| Formula | System | Functional | Remark | Bond dissociation energy at 0 K [eV] |
|---|---|---|---|---|
| gas-phase bond fission of W(O)H2 yielding WH2 + O | - | ωB97M-V//ωB97X-D3(BJ) | not checked against measurements | 7.54 |
| gas-phase dissociation CoCp(CO)(N2) → CoCp(CO) + N2 | - | r²SCAN-D4//ωB97X-D3(BJ) | not checked against measurements; a ground state's spin is unsure | 0.76 |
| gas-phase dissociation CuH(dmap) → CuH + dmap | dmap: 1-dimethylamino-2-propoxo | B2GP-PLYP-D3(BJ)//ωB97X-D3(BJ) | not checked against measurements | 2.33 |
| gas-phase dissociation Hf(SiH3)(OMe)3 → Hf(OMe)3 + SiH3 | - | ωB97M-V//ωB97X-D3(BJ) | not checked against measurements | 2.97 |
| gas-phase bond fission of C2F5I yielding CF2ICF2 + F | parent molecule: pentafluoroiodoethane | r²SCAN-D4//ωB97X-D3(BJ) | not checked against measurements | 5.05 |
| gas-phase dissociation CuCp(thf) → CuCp + THF | thf: tetrahydrofuran | B2GP-PLYP-D3(BJ)//ωB97X-D3(BJ) | not checked against measurements | 1.18 |
| the gas-phase dissociation ZrCl2(NMe2)2 → ZrCl2(NMe2) + NMe2 | - | PBE0-D3(BJ)//ωB97X-D3(BJ) | not checked against measurements | 3.68 |
| gas-phase bond fission of RuO2I yielding RuOI + O | - | r²SCAN-D4//ωB97X-D3(BJ) | not checked against measurements; a ground state's spin is unsure | 5.38 |
| gas-phase bond fission of GeOCl yielding GeCl + O | - | PBE0-D3(BJ)//ωB97X-D3(BJ) | not checked against measurements | 3.98 |
| gas-phase dissociation InMe(O2CH) → InMe + O2CH | - | ωB97M-V//ωB97X-D3(BJ) | not checked against measurements | 3.04 |
| gas-phase bond fission of HfCl(OH) yielding Hf(OH) + Cl | - | ωB97M-V//ωB97X-D3(BJ) | not checked against measurements; the spin-orbit correction may lower a closed shell slightly too much | 5.20 |
| gas-phase diatomic SnI dissociating to Sn + I | - | PBE0-D3(BJ)//ωB97X-D3(BJ) | not checked against measurements; an atom's spin-orbit lowering may be too small | 2.83 |
| vapor-phase Co2(CO)8 splitting into two neutral Co(CO)4 species | - | r²SCAN-D4//ωB97X-D3(BJ) | not checked against measurements; the double hybrid and the other functionals disagree | 1.33 |
| gas-phase bond fission of InH2(NH2) yielding InH(NH2) + H | - | PBE0-D3(BJ)//ωB97X-D3(BJ) | not checked against measurements | 2.93 |
| gas-phase dissociation Mo(tBu)F5 → Mo(tBu)F4 + F | - | r²SCAN-D4//ωB97X-D3(BJ) | not checked against measurements | 3.75 |
| gas-phase dissociation GeCl2(NEt2) → GeCl2 + NEt2 | - | r²SCAN-D4//ωB97X-D3(BJ) | not checked against measurements | 1.22 |